Simulation summary

At the rev-vdW-DF2 on r2SCAN+rVV10 geometries level, one Ca atom on free-standing pristine monolayer 1T-PtSe2 (remark: the same calculation in r2SCAN+rVV10 missed its lab check) shows an Eb at the lowest-energy site, relative to the free atom (positive = bound) of 2.43 eV. At the RPBE on r2SCAN+rVV10 geometries level, single Co atom on free-standing monolayer 1H-WS2 with a V_WS6 vacancy complex (one W and its six S neighbours missing) (remark: the same calculation in r2SCAN+rVV10 missed its lab check; the empty opening is metastable) shows an Eb at the lowest-energy site, relative to the free atom (positive = bound) of 5.54 eV and an energy of the lowest-energy site referenced to the adatom on the pristine sheet of -3.84 eV. According to rev-vdW-DF2 on r2SCAN+rVV10 geometries, Fe/1H-WS2 free-standing monolayer with a four-S vacancy cluster made of two adjacent empty columns (one Fe atom) (remark: the same calculation in r2SCAN+rVV10 missed its lab check) has an Eb at the lowest-energy site, relative to the free atom (positive = bound) of 3.97 eV, a saddle-point energy for permeation relative to the free atom of -2.20 eV, an energy of the lowest-energy site referenced to the adatom on the pristine sheet of -2.02 eV and an energy difference between the penetration transition state and an adatom on the pristine sheet, positive if the transition state is higher of -0.25 eV. At the RPBE on r2SCAN+rVV10 geometries level, one Pd atom on free-standing monolayer 1H-MoSe2 with two neighbouring empty Se columns (remark: the same calculation in r2SCAN+rVV10 missed its lab check) shows an Eb at the lowest-energy site, relative to the free atom (positive = bound) of 2.71 eV, a saddle-point energy for permeation relative to the free atom of -2.38 eV, an energy of the lowest-energy site referenced to the adatom on the pristine sheet of -1.32 eV and an energy difference between the penetration transition state and an adatom on the pristine sheet, positive if the transition state is higher of -0.99 eV.